Crystal	Space group	Case	Method	q$_{Bader}$(Mg) averaged over 4 atoms 2.4 Å from the defect center [e]	q$_{Bader}$(O) averaged over 4 atoms 2.5 Å from the defect center [e]	Bader charge of one Mg atom 3.2 Å from the defect center [e]	Bader charge of one O atom 3.3 Å from the defect center [e]	q$_{Bader}$(O) averaged over 4 atoms 3.7 Å from the defect center [e]
MgO	Fm-3m	F on O's site next to Na on Mg's site, charge 0	r²SCAN	1.67	-1.65	1.67	-1.65	-1.67